Computed values

compound  case  method  remark  core-level In 3d binding-energy shift (relative to its element's mean in the defect-free film) [eV]
amorphous InGaZnO4 (cooled at 3 K/ps)  In atom (neighbours O at 2.09, 2.11, 2.11, 2.16 and 2.39 Å; nearest metal Zn at 3.13 Å; 3.92 Å from the defect) at interstitial H (charge +1; as a hydroxyl; nearest metals Zn at 2.3 Å, Ga at 2.4 Å, Zn at 2.4 Å, In at 2.6 Å and Zn at 2.7 Å)  HSE06 ΔSCF on r²SCAN geometries  not checked against measurements; a learned potential made the glass; without the cell's charged background, about 0.2 eV higher per unit of positive charge  0.37